First-principles data

WC run on Mo2GaC MAX phase in P63/mmc, As substituting for Ga, 1 in 8 finished: density of states within about 0.4 eV of the Fermi energy = 0.563 states/eV per atom
HSE06 run on gamma-titanium aluminide in P4/mmm, Cr atom occupying a Ti lattice site, 1 in 16 finished: density of states within about 0.4 eV of the Fermi energy = 0.559 states/eV per atom
HISS run on Ta3NbMoS10 in Cm, Cl substituting for S (site 7 of 10), 1 in 30 (remark: doubtful: the average over energy may be far from the value at the Fermi level itself, and can even change the other way) finished: density of states within about 0.4 eV of the Fermi energy = 0.427 states/eV per atom
HISS run on Cd4SnSe5 in C2/m, Al atom occupying a Cd lattice site (site 1 of 2), 1 in 12 finished: density of states within about 0.4 eV of the Fermi energy = 0.072 states/eV per atom
optB88-vdW run on Nb2AlC MAX phase in P63/mmc, Hg atom occupying an Al lattice site, 1 in 8 finished: density of states within about 0.4 eV of the Fermi energy = 0.401 states/eV per atom
PBEsol run on 1T-niobium diselenide in P-3m1, vanadium atom occupying a Nb lattice site, 1 in 9 finished: density of states within about 0.4 eV of the Fermi energy = 0.523 states/eV per atom, spin polarization near E_F = -1.30 %, maximum local spin moment = 1.215 μB
r2SCAN run on Sr3Pd7Al2 in C2/m, neutral Al-on-Sr antisite defect (16-fold site), 36-atom cell finished: density of states within about 0.4 eV of the Fermi energy = 0.374 states/eV per atom
LDA run on Mg15InCu4Ga4 in C2 finished: density of states within about 0.4 eV of the Fermi energy = 0.369 states/eV per atom
mBEEF run on Hf2TiN in Immm finished: density of states within about 0.4 eV of the Fermi energy = 0.604 states/eV per atom
r2SCAN run on Ba3MgAg2 in P4/mmm, neutral Ag-on-Mg antisite defect, 24-atom cell finished: density of states within about 0.4 eV of the Fermi energy = 0.865 states/eV per atom
PBEsol run on Hf2AlGe4 in P-4m2, W atom occupying a Hf lattice site, 1 in 8 finished: density of states within about 0.4 eV of the Fermi energy = 0.283 states/eV per atom
mBEEF run on A15 Mo3Al in Pm-3n, Li substituting for Mo, 1 in 24 finished: density of states within about 0.4 eV of the Fermi energy = 0.514 states/eV per atom
r2SCAN run on YVOSe2 in C2/m, neutral Y vacancy, 30-atom cell finished: density of states within about 0.4 eV of the Fermi energy = 0.345 states/eV per atom, spin polarization near E_F = 86.70 %, total spin magnetic moment of the cell = 9.309 μB, maximum local spin moment = 1.856 μB
r2SCAN run on RuNiAl12 in Amm2 finished: density of states within about 0.4 eV of the Fermi energy = 0.368 states/eV per atom
BEEF-vdW run on GdCoC in P42/mmc, N atom occupying a C lattice site, 1 in 8 finished: density of states within about 0.4 eV of the Fermi energy = 0.697 states/eV per atom, spin polarization near E_F = 7.96 %, total spin magnetic moment of the cell = 55.72 μB, maximum local spin moment = 6.772 μB
PBEsol run on tricobalt nitride (Co3N) in P6322, Sb atom occupying a Co lattice site, 1 in 18 finished: density of states within about 0.4 eV of the Fermi energy = 1.180 states/eV per atom, spin polarization near E_F = -34.46 %, total spin magnetic moment of the cell = 10.16 μB, maximum local spin moment = 0.940 μB